Calculations on the gas-phase reaction MoCp2 + Si(OH)(OSiH3)3 → MoH(OSi(OSiH3)3)Cp2 (second reactant: a molecular model of a lone silanol; surface modeled: silica) with transition-state theory with Eckart tunneling on ωB97M-V//ωB97X-D3(BJ) (remark: not checked against measurements; needs a change of spin, so may be far slower; another path, which needs no crossing of spins, may set the rate) yield a high-pressure-limit log₁₀(reaction efficiency per collision) on the singlet PES at 100 °C of -11.5, a high-pressure-limit log₁₀(reaction efficiency per collision) on the singlet PES at 200 °C of -10.8, a high-pressure-limit log₁₀(reaction efficiency per collision) on the singlet PES at 300 °C of -10.3 and a high-pressure-limit log₁₀(reaction efficiency per collision) on the singlet PES at 400 °C of -9.9.

With transition-state theory with Eckart tunneling on ωB97M-V//ωB97X-D3(BJ), we obtain for the gas-phase ligand exchange SiH(CH3)2(N(CH3)2) + AlH3 → SiH2(CH3)(N(CH3)2) + AlH2(CH3) (remark: not checked against measurements) a log10 of the per-collision reaction probability at 100 °C in the high-pressure limit of -13.6, a log10 of the per-collision reaction probability at 200 °C in the high-pressure limit of -11.9, a log10 of the per-collision reaction probability at 300 °C in the high-pressure limit of -10.8 and a log10 of the per-collision reaction probability at 400 °C in the high-pressure limit of -10.0.

With transition-state theory with Eckart tunneling on ωB97M-V//ωB97X-D3(BJ), we obtain for the gas-phase ligand exchange Rh(acac)(cod) + AlCl3 → Rh(cod)Cl + Al(acac)Cl2 (acac: acetylacetonate, cod: 1,5-cyclooctadiene) (remark: not checked against measurements; a lower saddle may exist; a far lower saddle may exist; overstated, as the saddle lies below the reactants) a log10 of the per-collision reaction probability at 100 °C in the high-pressure limit of -0.4, a log10 of the per-collision reaction probability at 200 °C in the high-pressure limit of -1.4, a log10 of the per-collision reaction probability at 300 °C in the high-pressure limit of -2.3 and a log10 of the per-collision reaction probability at 400 °C in the high-pressure limit of -2.8.

Calculations on the gas-phase proton-transfer reaction GeH2I2 + HI → GeHI3 + H2 with transition-state theory with Eckart tunneling on ωB97M-V//ωB97X-D3(BJ) (remark: this method missed its lab check on rates) yield a log10 of the per-collision reaction probability at 100 °C in the high-pressure limit of -27.2, a log10 of the per-collision reaction probability at 200 °C in the high-pressure limit of -22.2, a log10 of the per-collision reaction probability at 300 °C in the high-pressure limit of -18.9 and a log10 of the per-collision reaction probability at 400 °C in the high-pressure limit of -16.6.

With transition-state theory with Eckart tunneling on ωB97M-V//ωB97X-D3(BJ), we obtain for the gas-phase reaction Mo(MeCp)(CO)(NO) + Si(NH2)(OSiH3)3 → MoH(NHSi(OSiH3)3)(MeCp)(CO)(NO) (second reactant: a molecular model of an amino group on oxide; surface modeled: silicon oxynitride) (remark: not checked against measurements; overstated, as the saddle lies below the reactants; the pair may be trapped as a complex) a log10 of the per-collision reaction probability at 100 °C in the high-pressure limit of -6.6, a log10 of the per-collision reaction probability at 200 °C in the high-pressure limit of -7.0, a log10 of the per-collision reaction probability at 300 °C in the high-pressure limit of -7.2 and a log10 of the per-collision reaction probability at 400 °C in the high-pressure limit of -7.4.

Calculations on the gas-phase proton-transfer reaction SiBr4 + HN(CH3)2 → SiBr3N(CH3)2 + HBr with transition-state theory with Eckart tunneling on ωB97M-V//ωB97X-D3(BJ) (remark: this method missed its lab check on rates) yield a log10 of the per-collision reaction probability at 100 °C in the high-pressure limit of -7.7, a log10 of the per-collision reaction probability at 200 °C in the high-pressure limit of -7.2, a log10 of the per-collision reaction probability at 300 °C in the high-pressure limit of -6.9 and a log10 of the per-collision reaction probability at 400 °C in the high-pressure limit of -6.7.

With transition-state theory with Eckart tunneling on ωB97M-V//ωB97X-D3(BJ), we obtain for the gas-phase abstraction Ni(Me-amd)2 + CH3 → Ni(CH3NC(CH2)NCH3)(Me-amd) + CH4 (Me-amd: N,N'-dimethylacetamidinate) (remark: not checked against measurements) a log10 of the per-collision reaction probability at 100 °C in the high-pressure limit of -9.2, a log10 of the per-collision reaction probability at 200 °C in the high-pressure limit of -8.3, a log10 of the per-collision reaction probability at 300 °C in the high-pressure limit of -7.6 and a log10 of the per-collision reaction probability at 400 °C in the high-pressure limit of -7.1.

Calculations on the gas-phase abstraction Cu(P(CH3)3)Cp + H → Cu(P(CH2)(CH3)2)Cp + H2 with transition-state theory with Eckart tunneling on ωB97M-V//ωB97X-D3(BJ) (remark: not checked against measurements) yield a log10 of the per-collision reaction probability at 100 °C in the high-pressure limit of -6.8, a log10 of the per-collision reaction probability at 200 °C in the high-pressure limit of -5.9, a log10 of the per-collision reaction probability at 300 °C in the high-pressure limit of -5.2 and a log10 of the per-collision reaction probability at 400 °C in the high-pressure limit of -4.7.

With transition-state theory with Eckart tunneling on ωB97M-V//ωB97X-D3(BJ), we obtain for the gas-phase protolysis In(CH3)3 + (CH3)3CNH2 → In((CH3)3CNH)(CH3)2 + CH4 (remark: this method missed its lab check on rates) a log10 of the per-collision reaction probability at 100 °C in the high-pressure limit of -14.7, a log10 of the per-collision reaction probability at 200 °C in the high-pressure limit of -13.1, a log10 of the per-collision reaction probability at 300 °C in the high-pressure limit of -12.0 and a log10 of the per-collision reaction probability at 400 °C in the high-pressure limit of -11.1.

Calculations on the gas-phase protolysis PtF6 + (CH3)2NNH2 → Pt(CH3N(CH3)NH)F5 + HF with transition-state theory with Eckart tunneling on ωB97M-V//ωB97X-D3(BJ) (remark: this method missed its lab check on rates; in ωB97M-V at 300 °C it's limited by collisions, so only an upper bound; one step's saddle wasn't found in DFT; needs a change of spin, so may be far slower; overstated, as the saddle lies below the reactants; a path in another spin may be far faster; strong spin-orbit coupling is left out) yield a high-pressure-limit log₁₀(reaction efficiency per collision) on the singlet PES at 100 °C of 0.0, a high-pressure-limit log₁₀(reaction efficiency per collision) on the singlet PES at 200 °C of 0.0, a high-pressure-limit log₁₀(reaction efficiency per collision) on the singlet PES at 300 °C of 0.0 and a high-pressure-limit log₁₀(reaction efficiency per collision) on the singlet PES at 400 °C of 0.0.

With transition-state theory with Eckart tunneling on ωB97M-V//ωB97X-D3(BJ), we obtain for the gas-phase ligand exchange WH2Cp2 + AlI3 → WHCp2I + AlHI2 (remark: not checked against measurements; the pair may be trapped as a complex) a log10 of the per-collision reaction probability at 100 °C in the high-pressure limit of -10.9, a log10 of the per-collision reaction probability at 200 °C in the high-pressure limit of -10.0, a log10 of the per-collision reaction probability at 300 °C in the high-pressure limit of -9.5 and a log10 of the per-collision reaction probability at 400 °C in the high-pressure limit of -9.0.

Calculations on the gas-phase proton-transfer reaction W(CH3)5F + HF → W(CH3)4F2 + CH4 with transition-state theory with Eckart tunneling on ωB97M-V//ωB97X-D3(BJ) (remark: this method missed its lab check on rates) yield a log10 of the per-collision reaction probability at 100 °C in the high-pressure limit of -7.8, a log10 of the per-collision reaction probability at 200 °C in the high-pressure limit of -7.3, a log10 of the per-collision reaction probability at 300 °C in the high-pressure limit of -6.9 and a log10 of the per-collision reaction probability at 400 °C in the high-pressure limit of -6.6.

Calculations on the bimolecular gas-phase exchange InHCl2 + SiH4 → InH2Cl + SiH3Cl with transition-state theory with Eckart tunneling on ωB97M-V//ωB97X-D3(BJ) (remark: not checked against measurements) yield a log10 of the per-collision reaction probability at 100 °C in the high-pressure limit of -15.2, a log10 of the per-collision reaction probability at 200 °C in the high-pressure limit of -12.8, a log10 of the per-collision reaction probability at 300 °C in the high-pressure limit of -11.2 and a log10 of the per-collision reaction probability at 400 °C in the high-pressure limit of -10.1.

Calculations on the gas-phase proton-transfer reaction SiBr4 + (CH3)2NNH2 → SiBr3NHN(CH3)2 + HBr with transition-state theory with Eckart tunneling on ωB97M-V//ωB97X-D3(BJ) (remark: this method missed its lab check on rates; part of the path wasn't followed, so the barrier may be higher) yield a log10 of the per-collision reaction probability at 100 °C in the high-pressure limit of -12.9, a log10 of the per-collision reaction probability at 200 °C in the high-pressure limit of -11.4, a log10 of the per-collision reaction probability at 300 °C in the high-pressure limit of -10.5 and a log10 of the per-collision reaction probability at 400 °C in the high-pressure limit of -9.9.

Calculations on the gas-phase abstraction Rh(EtCp)(cod) + OH → Rh(cyclo[CH2CH2CHCHCH2CHCHCH])(EtCp) + H2O (cod: 1,5-cyclooctadiene) with transition-state theory with Eckart tunneling on ωB97M-V//ωB97X-D3(BJ) (remark: not checked against measurements) yield a log10 of the per-collision reaction probability at 100 °C in the high-pressure limit of -4.2, a log10 of the per-collision reaction probability at 200 °C in the high-pressure limit of -4.1, a log10 of the per-collision reaction probability at 300 °C in the high-pressure limit of -4.0 and a log10 of the per-collision reaction probability at 400 °C in the high-pressure limit of -3.9.